DFT results

Formula & Symmetry & Method & Static dielectric constant ε0 \\
\hline
NaTa(BO3)2 & R-3 & hybrid DFT (HSE06) & 11 \\